Computed values

Compound	Symmetry	Method	Formation energy [eV per atom]
Ra₂FeMoO₆	P6̄m2	r²SCAN	-2.43
KAsF₆	R3̄	r²SCAN	-2.65
VSBr	P3̄m1	r2SCAN+rVV10	-1.14
HoFe₄Ge₂	Pnnm	PBE	-0.33
CaMg2SbAs	P3m1	r²SCAN	-0.99
InWO₃F₃	R3	r2SCAN+rVV10	-2.56
CdCr₂Te₄	Fd3̄m	PBE	-0.26
WFeP₂	P2₁/m	r²SCAN	-0.38
CsBaP	P4/nmm	r²SCAN	-0.86
ErRuSn	Pnma	PBE	-0.51
Lu₄Ir₇Ge₆	Im3̄m	r²SCAN	-0.94
TlGa₂F₇	C2/m	r2SCAN+rVV10	-2.75